Computed values

When LiTlZnS2 [I-4m2] is calculated with r2SCAN, the Eg (r2SCAN, no SOC) is 2.19 eV.